Simulation summary

HSE06 hybrid DFT gives LaPdSb2 (space group P4/nmm) (r2SCAN structure) (remark: without dispersion, so weakly bound layers or chains may lie too far apart) a G/A (ballistic) across (001) of 0.198 ×10¹⁵ S/m², a G/A (ballistic) across (100) of 0.485 ×10¹⁵ S/m², a G/A (ballistic) across (110) of 0.468 ×10¹⁵ S/m², a G/A (ballistic) across (101) of 0.452 ×10¹⁵ S/m² and a G/A (ballistic) across (111) of 0.450 ×10¹⁵ S/m². r2SCAN+rVV10 predicts that the reaction Ru(EtCp)* + H2 → RuH* + EtCpH on amorphous TiO₂ substrate (OH density 4.1/nm²) after the Ru(EtCp)2 precursor chemisorbs on O-H* and loses one ligand as EtCpH to leave O-Ru(EtCp)* (1.46 nm² cell) (remark: not checked against measurements; a lower path may exist; includes a rearrangement of the surface; one patch of a glass that a learned potential made; the adsorbed molecule has a nearly broken bond; the saddle may be that of another motion) has an activation barrier from the adsorbed state of 4.00 eV.